Task: estimate the HSE06+D3 result for ScAlO$_{2}$Cl$_{2}$ (space group Pmm2, #25).
Answer: volume 17.0 Å³ per atom

Task: estimate the PBEsol result for CuAgGaBO$_{4}$ (space group I$\bar{4}$, #82).
Answer: volume 10.3 Å³ per atom